Computed values

formula	space group	method	remark	net spin moment [Bohr magnetons per atom]
cubic NbTc₂Ge	No. 225	r2SCAN	-	0.00
rhombohedral Al₃O₃N	No. 166	r2SCAN	-	0.00
tetragonal Y₃Ge₆N₁₁	No. 100	HSE06	-	0.00
monoclinic Pr₂UN₃	No. 12	r2SCAN+rVV10	4f moments left out	0.00
monoclinic Zr₂NiP	No. 11	r2SCAN	-	0.00
orthorhombic Fe₃HfO₈	No. 71	r2SCAN	-	0.00
wolframite-type MgWO₄	-	HSE06	-	0.00
orthorhombic LuBi₁₆Mg₇O₄₈	No. 69	r2SCANh	-	0.00
Cd5Sn	P-6m2	r2SCAN+rVV10	-	0.00
cubic Ag₃VS₄	No. 215	r2SCAN+rVV10	-	0.00
Y4TiN4	R-3m	r2SCAN	-	0.00
Mg2Ti3O8	P63mc	r2SCAN+rVV10	-	0.00
hexagonal SrYIn	No. 194	r2SCAN	-	0.00
hexagonal Zr₂Mn₃Ni	No. 194	r2SCAN	-	1.30
orthorhombic CaPt	No. 63	r2SCAN	-	0.00
AgScS2	R3m	HSE06+D3	-	0.00
LiCuAl2Te4	I-4	r2SCAN	-	0.00
cubic UNi₄Zn	No. 216	r2SCAN	-	0.00
tetragonal Ti₂NbBi	No. 123	PBEsol	-	0.00
monoclinic LiGeF₅	No. 15	r2SCAN	-	0.00
tetragonal ordered BeTe₀.₇₅Se₀.₂₅	No. 115	r2SCAN+rVV10	-	0.00
Sc5Rh2Ga5	Immm	r2SCAN	-	0.00
cubic ScHf₃N₄	No. 221	PBEsol	-	0.00
trigonal SrPdTeO₆	No. 149	r2SCAN	-	0.00